Relaxed structures from a DFT study of these cases:
- the reaction Hf* + 4 Cl* → Hf vacancy + HfCl4(g) at a top Hf atom (originally bonded to 4 O and 3 Cl) on chlorinated monoclinic HfO2(-111), with 9.2 Cl per nm²
- the reaction Hf* + 4 Cl* + PF3(g) → Hf vacancy + HfCl4(PF3)(g) at a top Hf atom (originally bonded to 4 O and 3 Cl) on chlorinated monoclinic HfO2(-111), with 9.2 Cl per nm²

They can include metastable forms and reference structures, such as a clean host or a free molecule. Learned potentials proposed many of the starting structures, and made any amorphous part.

A molecule (4 Cl, 3 F, 1 Hf and 1 P atoms), relaxed in r2SCAN+rVV10:
9
pbc="F F F"
Hf -0.882 -0.583 0.948
Cl -2.322 -1.536 2.487
Cl 0.027 -2.454 -0.1
Cl -2.328 0.699 -0.352
Cl 0.577 0.615 2.312
P 0.892 0.59 -0.957
F 2.402 0.24 -0.865
F 0.988 2.139 -1.013
F 0.647 0.291 -2.46
